Calculated properties

BLYP run on Ag2CdSnTe4 (I-42m), Sb substituting for Te, 1 in 16 (remark: doubtful: it includes the strain energy of another functional's geometry) finished: substitutional energy = 0.84 eV
hybrid DFT (HSE06) run on AgBiOSe (P4/nmm), (101) surface, 7.3 Å film finished: calculated minimum direct energy gap = 1.052 eV
r2SCAN+rVV10 run on Hf6CN5 (P2/m) finished: density of states within about 0.4 eV of the Fermi energy = 0.250 states/eV per atom
hybrid DFT (HSE06) run on AuSr2(001) slab (Pnnm), 4.5 Å film finished: calculated energy gap = 0.00 eV
DFT (PBEsol) run on AgVZr (P4/nmm) (remark: without LO-TO splitting) finished: ω_max(Γ) = 273 cm-1
DFT (PBEsol) run on Rh2PrSi2 (I4/mmm) finished: mean atomic volume = 16.4 Å³ per atom
DFT (r2SCAN) run on Ta4Ti3SiC4 (P3m1), Nb substitutional on Ta (site 1 of 4), 1 in 16 finished: unit-cell parameter a = 3.084 Å, lattice parameter c = 18.76 Å, average distance from the impurity site to the 12 nearest atoms = 3.048 Å, atomic volume change ΔΩ/Ω_0 = 0.053 %
r2SCAN+rVV10 run on HgCa2I4 (R-3m), neutral Hg vacancy defect, 28-atom cell, from the pure elements finished: formation enthalpy = -0.15 eV